First-principles data

Compound & Symmetry & System & Method & Remark & ω_max(Γ) [cm^-1] \\
\hline
orthorhombic PtBiTe & Pmn21, no. 31 & - & DFT-r2SCAN & without LO-TO splitting & 159 \\
RbZnGaBr6 & P312 & - & DFT-r2SCAN & without LO-TO splitting & 212 \\
Ca2MgNBi & P4/mmm & on the lattice of Ca2MgNSb & WC & without LO-TO splitting & 448 \\
NiSc & Cmcm & - & DFT-PBEsol & without LO-TO splitting & 247 \\